{"formula": "full-Heusler Fe2VSi", "xc": "DFT-r2SCAN", "gain of a non-collinear order over the lowest collinear one [meV per magnetic atom]": 0.0, "gain of a non-collinear order with the crystal held [meV per magnetic atom]": 0.0, "gain of a non-coplanar order over the lowest flat or collinear one [meV per magnetic atom]": 0.0, "gain of the lowest order found, collinear or not, over the try's own [meV per magnetic atom]": 0.0, "net moment per magnetic atom with spins free to turn [μB]": 0.00, "magnetisation with spins free to turn [T]": 0.00}
{"formula": "BaCo3N2", "sg": "P-3m1", "xc": "DFT-r2SCAN", "gain of a non-collinear order over the lowest collinear one [meV per magnetic atom]": 0.0, "gain of a non-collinear order with the crystal held [meV per magnetic atom]": 0.0, "gain of a non-coplanar order over the lowest flat or collinear one [meV per magnetic atom]": 0.0, "gain of the lowest order found, collinear or not, over the try's own [meV per magnetic atom]": 0.0, "net moment per magnetic atom with spins free to turn [μB]": 0.00, "magnetisation with spins free to turn [T]": 0.00}